DFT results

bare W(110) versus amorphous Si3N4 with 4.3 NH2 and 4.3 NH per nm², initial uptake of tris(tert-butoxy)(hydroxy)silane with no inhibitor, precursor at 10 Pa by transition-state theory on rev-vdW-DF2//r²SCAN+rVV10 (no better than guessing on published processes) (remark: this method missed its lab check on sticking probabilities; first steps on ideal surfaces, not a film's selectivity; one patch of a glass that a learned potential made; the slab has a lower form; this approach missed its lab check on selectivity; uptake on Si3N4 may be too low) => log10 of the uptake rate on W(110) over that on Si3N4 (150 °C) 2.5